r2SCAN meta-GGA run on cubic Cu in #225, pair of substitutional silver (replacing copper) and interstitial carbon atoms, 108-site cell, d_pair = 4.04 Å, 1 host neighbor in common, CN(C–Cu) = 6 (remark: not checked against measurements) finished: binding energy (positive if they attract) = 0.008 eV